Computed values

LiAl2NbN4 (No. 4) by r²SCAN, at 0 K, by one route -> spontaneous polarization P_s 119.2 μC/cm2
CdZnO2 (No. 31) by r²SCAN, at 0 K, by one route -> spontaneous polarization P_s 63.8 μC/cm2
SrBiFeTiO6 (No. 7) by r²SCAN, at 0 K, by one route -> spontaneous polarization P_s 69.1 μC/cm2
MoO3 (No. 7) by r²SCAN+U, at 0 K, by one route -> spontaneous polarization P_s 62.3 μC/cm2